## C on O's site near the interface of amorphous SiO2 on amorphous InGaZnO4 (model 2), within non-crystalline InGaZnO4, 2.0 Å from interface no. 1
r2SCAN results
remark: one site in one model; one charge is only metastable; the glass itself may hold the carrier; includes a wider rearrangement of the stack; the same calculation in HSE06 missed its lab check
transition level above valence band of amorphous InGaZnO4 (+1/0): 1.91 eV